Within r2SCAN, Sn_Al at the Σ3 (112)[1-10] STGB in CsCl-type RuAl (most stable solute configuration, Γ = 1/0.87 atoms/nm²) (remark: the host has moments that may be an artifact) is found to have a shortest Sn-Ru distance from the solute of 2.63 Å, a shortest Sn-Al distance from the solute of 3.04 Å, a net Bader charge of the Sn solute of 0.58 e and a V_Vor(Sn solute) of 14.7 Å3.